Computed values

Task: estimate the TASK result for N_O near the a-HfO2/a-In2O3 interface (depth in a-In2O3 = 2.3 Å, relative to interface 1) (remark: one site in one model; the glass itself may hold the carrier; includes a wider rearrangement of the stack; the same calculation in HSE06 missed its lab check).
Answer: transition level above valence band of amorphous In2O3 (+5/+4) 1.08 eV, transition level above valence band of amorphous In2O3 (+4/+2) 1.17 eV and transition level above valence band of amorphous In2O3 (+2/-1) 1.26 eV